Simulation summary

[PBEsol] Na2Li2OSe in R-3m (remark: without LO-TO splitting): top zone-centre optical mode = 430 cm⁻¹
[PBE] SrTi₂ZrO₆ in No. 155: net spin moment = 0.18 μ_B/atom
[PET-OMAD-S (machine-learned potential)] ordered Ge₀.₇Si₀.₃ in No. 160: Debye temperature from elastic constants = 365.1 K
[PBEsol] HfZr2GeO8 in Amm2, at 6 GPa: V/N = 10.5 Å³/atom
[PBEsol] InGaNSb in No. 6: V/N = 21.8 Å³/atom
[PBE] ScIn₂GaO₆ in No. 146, under biaxial strain of -1.5% in the (0001) plane: V/N = 11.9 Å³/atom
[PET-OMat-S+D3(BJ) (machine-learned potential)] AsSbSTe₂, 2D form, strained +0.8% along both in-plane axes: E_strained − E_unstrained = 0.736 meV/atom, avg. in-plane σ2D (tension > 0) = 0.528 N/m
[r2SCAN0] InSc₃O₆ in No. 8, under biaxial strain of +3.6% in the (010) plane: calculated Eg (direct) = 5.958 eV
[PBEsol] iridium monosilicide in No. 221, fixed CoSi cell: density of states within about 0.2 eV of the Fermi energy = 0.900 states/eV per atom
[LDA] ordered Ti₀.₂₅Zr₀.₇₅SeTe in No. 156: calculated energy gap = 0.00 eV
[PET-OMat-S (machine-learned potential)] ordered ZrCoSb₀.₇₅As₀.₂₅ in No. 215 (remark: without LO-TO splitting): top zone-centre optical mode = 258 cm⁻¹
[PBEsol] In2GaYN4 in Pm, at 1.5 GPa: V/N = 14.7 Å³/atom
[PW91] YGa₃ in No. 194 (remark: doubtful): density of states within about 0.2 eV of the Fermi energy = 0.254 states/eV per atom
[WC] TaWMoP₃ in No. 8: density of states within about 0.2 eV of the Fermi energy = 0.499 states/eV per atom
[PBE] Mg₂Mn₂As in No. 42: highest spin magnetic moment among all atomic sites = 2.930 μB
[r2SCAN] WMoN2 in P3m1: density of states within about 0.2 eV of the Fermi energy = 0.644 states/eV per atom
[rev-vdW-DF2] PbSnH₄ in No. 129: calculated energy gap = 0.00 eV
[AM05] NaAgO in No. 139, relaxed from I4/mmm: calculated Eg (direct) = 1.441 eV
[PBE] MnCoNi₂ in No. 47, ε_[010] = +0.75%, uniaxial: largest Co–ligand distance in the first coordination shell = 2.548 Å, mean lateral strain ε_lat = -0.297 %
[PBE+D3(BJ)] ordered Sn₀.₅Ge₀.₂₅Si₀.₂₅O₂ in No. 6, +1.5% (001) biaxial strain, out-of-plane dimension fixed: hole effective mass mh* harmonically averaged over directions = 1.694 m_e, E_strained − E_unstrained = 6.417 meV/atom, average in-plane stress (tensile positive) = 6.207 GPa
[LAK] Hf2CN in R-3m: density of states within about 0.2 eV of the Fermi energy = 0.202 states/eV per atom, Fermi-surface average of vF = 9.754 10⁵ m/s
[PBEsol] rock-salt tin monophosphide in No. 225: density of states within about 0.2 eV of the Fermi energy = 0.316 states/eV per atom
[PBE] ordered Ba₀.₅Ca₀.₅TiO₃ in No. 123, under biaxial strain of -1.6% in the (110) plane: strain component in the direction normal to (110) = 0.989 %
[PBE] C₂SiN₄ in No. 9: calculated Eg (direct) = 1.719 eV
[LDA] ordered Zn₀.₅Hg₀.₅S in No. 166: calculated energy gap = 0.00 eV
[PBEsol] CdZnSnO₄ in No. 51, ε_[001] = +1.5%, uniaxial: effective mass of electrons = 0.15 m_e
[MACE-MPA-0 (machine-learned potential)] ordered Na₀.₅Li₀.₅CuO₂ in No. 2, +1.5% (010) biaxial strain, out-of-plane dimension fixed: E_strained − E_unstrained = 2.258 meV/atom, average in-plane stress (tensile positive) = 2.076 GPa
[PBE] Hf₂ZrGeO₈ in No. 25: effective mass of electrons = 0.35 m_e
[PBEsol] ZrSi₂O₆ in No. 5: hole effective mass mh* harmonically averaged over directions = 3.760 m_e
[EAM (force field)] Fe₃Pd in No. 12: bulk modulus K = 143 GPa
[LDA] Cd₃SeTe₂ in No. 156, 4.5 GPa (remark: without LO-TO splitting): top zone-centre optical mode = 209 cm⁻¹
[MACE-MPA-0 (machine-learned potential)] MnFe₂Ni₉ in No. 65, 6 GPa: V/N = 10.9 Å³/atom